Calculated properties

CaO6PbSrTi [I-4] by RPBE (remark: doubtful: it includes the strain energy of another functional's geometry) -> formation energy referenced to the I4/m phases of Sr2PbTiO6 and Ca2PbTiO6 0.406 meV/atom